First-principles data

mBEEF run on (100) tetragonal AuTaHf surface (P4/nmm), 8.6 Å thick layer finished: work function = 3.84 eV